Calculated properties

Within optB88-vdW, Rh2AgGe in Pm-3m, No. 221 (remark: doubtful: it includes the strain energy of another functional's geometry) is found to have an energy relative to the Fm-3m order of -28.58 meV/atom.
Within HSE06, Ge4RuP4 in P1, No. 1 (-2.25% uniaxial strain along [100], other dimensions held) (remark: doubtful: the k-points may have missed a band edge, or a crossing of bands) is found to have a computed band gap of 1.88 eV.